Calculated properties

When monoclinic Al2 Co1 Si2 in C2/m, no. 12 is calculated with DFT-r2SCAN, the B0 is 135 GPa. We ran DFT-r2SCAN on tetragonal B2 Li1 Ru2 in P4/mbm, no. 127 and found that its B0 is 250 GPa. We ran r²SCAN+rVV10 on Mg2InTaO6 in R3 and found that its B0 is 173 GPa. We ran r²SCAN+rVV10 on orthorhombic Cu2 Se1 Sn1 Te2 in Imm2, no. 44 and found that its B0 is 58 GPa.